formula	symmetry	system	method	remark	result
β-Si3N4(0001) with 6.0 NH2 and 6.0 NH per nm²	-	band of the symmetric N-H stretch of weakly hydrogen-bonded NH2 bonded to Hf and Si (the lower in wavenumber of 2 such; one mode per cell) at the reacting site after the step N-HfCl2(NH2)* + NH3 → N-HfCl(NH2)2* + HCl (earlier: HfCl4 binds at N-H and loses Cl as HCl, then NH3 replaces the grafted group's Cl with NH2, releasing HCl), 1.5 nm² cell	rev-vdW-DF2	the product may have lower forms	avg. bond length (stretching bonds) 1.031 Å
bilayer of GaSe-type Ga2SSe (Se-Ga-Ga-S from the bottom) on GaSe-type Ga2SSe (S-Ga-Ga-Se from the bottom) midway between AbbA BaaB and AbbA CbbC stacking	-	stacking listed bottom to top, anions in uppercase	HSE06-D3(BJ) on r2SCAN+rVV10 geometries	not checked against measurements; sensitive to the layer spacing, which this method didn't relax	ΔE w.r.t. AbbA BaaB stacking 18.62 meV per unit cell
C-type Y2O3	-	Si_Y, 6-coordinate Y site, mean Y–O bond length 2.28 Å, spin-only moments 1 μB (charge 0) and 0 μB (charge -1), charge -1 in a higher-lying local minimum	HSE	one charge is never the lowest (negative U)	configuration-coordinate difference ΔQ between the q = 0 and q = -1 equilibrium geometries 2.49 amu^½ Å; maximum atomic displacement between charge states 0 and -1 0.15 Å
near-interfacial V_O defect with one S atom added, a-Al2O3 on a-InGaZnO4	-	0.2 Å deep in a-InGaZnO4, measured from interface 1	HSE	one site in one model; the passivant doesn't stay bonded at the defect; its depth differs with its charge	net magnetic moment (spin only) in charge state +6 0.00 μB; nearest-neighbour distance of the S atom (S–O), q = +6 1.504 Å; intrinsic atomic orbital (IAO) partial charge of S in charge state +6 1.72 e
Ni	-	vacancy-assisted diffusion of substitutional W on Ni sites, path: the lowest for long-range travel	RPBE	this method missed its lab check	migration barrier at a hydrostatic volumetric strain of -1.5% 1.296 eV; migration barrier at a hydrostatic volumetric strain of +1.5% 1.316 eV; migration energy at -2% biaxial strain in the (111) plane for the most favorable orientation 1.232 eV; migration energy at +2% biaxial strain in the (111) plane for the most favorable orientation 1.268 eV; diffusion barrier for the most favourable orientation under uniaxial [100] loading, strain -1% 1.261 eV; diffusion barrier for the most favourable orientation under uniaxial [100] loading, strain +1% 1.228 eV
HfC	Fm-3m	Cd migration by the vacancy mechanism, on C's site, paired with a vacancy of C	RPBE on r2SCAN geometries	the same calculation in r2SCAN missed its lab check	extrinsic diffusion activation energy (fixed vacancy concentration) 3.42 eV
pristine Cu2O(111)	-	surface Cu atom (bonded to 2 O; 0.7 Å below the adsorbate-free surface's top heavy atom) beside reacted SiHMe3 (split into C3H9Si (on O) and OH (with O from the slab, with no bond to the surface)), surface coverage 0.81 nm⁻²	r2SCAN ΔSCF on r2SCAN+rVV10 geometries	its lab check passed, but had no case like this; another termination may be more stable; the surface is metastable, as it has a lower form; includes a rearrangement of the slab; other products may be lower; less sure for a transition metal in a compound	ΔBE(Cu 2p3/2) vs. the substrate peak 0.33 eV; Cu 2p3/2 initial-state shift vs. the substrate line 0.08 eV; final-state term of ΔEB(Cu 2p3/2) relative to the substrate peak 0.25 eV
amorphous oxide with a metal composition of In:Ga:Zn = 1:4:1	-	Ga atom (bonded to 4 O; 3.81 Å from the defect) at an O vacancy (charge +2; the missing O was bonded to 3 Ga; nearest metals Ga at 1.7 Å, Ga at 2.3 Å, Ga at 2.3 Å, Ga at 3.4 Å and Ga at 3.6 Å)	LAK on r2SCAN geometries	such values missed their lab check; a learned potential made the glass; the sign means little, as η is near 1	⁷¹Ga quadrupole coupling constant (C_Q) 15.5 MHz